Simulation summary

ZrTi3N (Pm-3m), neutral Zr vacancy, 35-atom cell by r2SCAN meta-GGA → density of states within about 0.4 eV of the Fermi level 0.926 states/eV per atom
Mg4IrCu (P4/mmm, no. 123), neutral point defect Cu_Mg (13-fold site), 24-atom supercell, elemental reference states by MACE-MPA-0 (machine-learned potential) → defect formation energy 0.7 eV
W3Ni2N (P4132, no. 213), neutral point defect N_Ni, 24-atom supercell, elemental reference states by r2SCAN meta-GGA → defect formation energy 3.4 eV
Zr6MnSn2 (P-62m, no. 189), neutral point defect Mn_Sn, 27-atom host supercell by LAK → largest spin moment on one atom 4.017 μB
Mg5Si3 (I4/mcm, no. 140), point defect Pb_Si (5-fold site), 8.33% Pb doping by DFT (PBEsol) → density of states within about 0.4 eV of the Fermi level 0.366 states/eV per atom
Hf3MnN (Cmcm), (110) surface, 6.2 Å film by PBEsol+DMFT → largest lasting moment of a d shell in the paramagnet 3.553 μB, largest instantaneous moment of a d shell 3.678 μB
ordered Cd0.2Zn0.8Se0.8Te0.2 (11-20) (R3m, no. 160), 4.1 Å thick film by SOGGA (remark: doubtful: it includes the strain energy of another functional's geometry) → surface energy 0.3 J/m²
FeCo5B2 (P21) by PET-OMat-S (machine-learned potential) → bulk modulus 217 GPa